Computed values

cubic boron monoarsenide, As–H defect pair (As_B–H_i), C3v-symmetric defect, net charge -1
functional: r²SCAN
bond length H-As (at the defect, 64-site cell, one k-point): 1.585 Å
net spin moment: 0 μB